First-principles data

When Hf2SiO in P63/mmc (+1% biaxial strain in the (0001) plane) is calculated with PET-OMat-S (machine-learned potential), the lowest optical phonon at the zone centre (negative if imaginary) is 55.88 cm⁻¹.
We ran DFT-r2SCAN on MnCo<sub>4</sub>Cd<sub>2</sub>In in #47 (in the unit cell of MnCo<sub>4</sub>Al<sub>2</sub>In) (remark: doubtful) and found that its lowest optical phonon at the zone centre (negative if imaginary) is 67.15 cm⁻¹.
When PtFe2 in Fm-3m is calculated with DFT (LDA), the lowest optical phonon at the zone centre (negative if imaginary) is 167.8 cm⁻¹.
When PdCu<sub>6</sub>Ge in #187 is calculated with MACE-MPA-0 (machine-learned potential), the lowest optical phonon at the zone centre (negative if imaginary) is 87.31 cm⁻¹.
We ran DFT-PBEsol on W3Te4 in P63/m (+1.5% uniaxial strain along [1-100]) and found that its lowest optical phonon at the zone centre (negative if imaginary) is 50.12 cm⁻¹.
We ran DFT-r2SCAN on BaCdOPo in #186 (+0.75% (10-10) biaxial strain) and found that its lowest optical phonon at the zone centre (negative if imaginary) is 28.44 cm⁻¹.
When BaB<sub>2</sub>GeO<sub>6</sub> in #148 (ε_[0001] = -1.5%, uniaxial) is calculated with DFT-r2SCAN, the lowest optical phonon at the zone centre (negative if imaginary) is 109.2 cm⁻¹, the mean electronic relative permittivity is 3.107, the long-wavelength refractive index (mean over directions) is 1.763 and the birefringence (extraordinary less ordinary index) is -0.099.
When Cu2CdSnTe4 in I-42m (+0.75% uniaxial strain along [100]) is calculated with DFT-PBEsol, the lowest optical phonon at the zone centre (negative if imaginary) is 41.64 cm⁻¹.